Computed values

1. MoP [P-6m2, no. 187], unsupported 0.8-nm-thick nanosheet with (0001) faces, made, 5-atomic-layer slab, Mo termination on both surfaces, ordered F overlayer adsorbed on the upper one at a coverage of 5.5 atoms/nm²: PBEsol on rescaled r2SCAN geometries DOS at E$_F$ per conductor atom 1.02 states/(eV atom)
2. MoSi$_2$ [I4/mmm, no. 139], suspended 0.47 nm diameter [110]-oriented nanowire, 6 atoms/cell, cell formula Mo$_2$Si$_4$: PBEsol on rescaled r2SCAN geometries (remark: partly reconstructed from the ideal cut; functionals differ widely on its moments; its moments gain little, and may vanish with more k-points) density of states at the Fermi level 0.601 states/(eV atom)
3. AlCo [Pm-3m, no. 221], unsupported 0.4-nm-thick nanosheet with (110) faces, made, thickness of 2 atomic planes: PBEsol (remark: functionals differ widely on its moments) density of states at the Fermi level 1.56 states/(eV atom)
4. CoSi$_2$ [Fm-3m, no. 225], unsupported 0.71-nm-thick nanosheet with (100) faces, made, 5-layer slab, Si-terminated on both sides: r2SCAN density of states at the Fermi level 0.369 states/(eV atom)
5. Al [Fm-3m, no. 225], randomly distributed O interstitials, 5.8 defects per 100 lattice sites: LDA on PBEsol geometries density of states at the Fermi level 0.38 states/(eV atom)
6. Ir [Fm-3m, no. 225], suspended 0.84 nm diameter [100]-oriented nanowire, 15-atom repeat unit: PBEsol on rescaled r2SCAN geometries (remark: the relaxation wasn't fully converged; functionals differ widely on its moments) density of states at the Fermi level 2.02 states/(eV atom)
7. Cu [Fm-3m, no. 225], unsupported 1.07-nm-thick nanosheet with (100) faces, made, 6 atomic planes, ordered array of 7.8 H adatoms per nm² on the upper surface: r2SCAN DOS at E$_F$ per conductor atom 0.277 states/(eV atom)
8. IrAl [Pm-3m], free-standing 3.03 nm thick (111) film, 35 atomic layers, both faces Al-terminated: RPBE on rescaled r2SCAN geometries density of states at the Fermi level 0.189 states/(eV atom)
9. TiSi [Pnma, no. 62], unsupported 0.75-nm-thick nanosheet with (001) faces, made, 12 layers of atoms, each face ending in silicon and titanium, cut 1.13 Å above the Si/Ti layer beneath: RPBE on rescaled r2SCAN geometries density of states at the Fermi level 0.716 states/(eV atom)
10. Zr2Si [I4/mcm], randomly placed Si vacancies, 6.2 per 100 lattice sites, or 19% of the Si sites: r2SCAN on PBEsol geometries density of states at the Fermi level 0.54 states/(eV atom)
11. TaN [P-6m2], randomly placed Ta vacancies, 2.9 per 100 lattice sites, or 6% of the Ta sites: LDA on PBEsol geometries density of states at the Fermi level 0.17 states/(eV atom)
12. Rh [Fm-3m, no. 225], randomly distributed B interstitials, 12.0 defects per 100 lattice sites: PBEsol density of states at the Fermi level 1.4 states/(eV atom)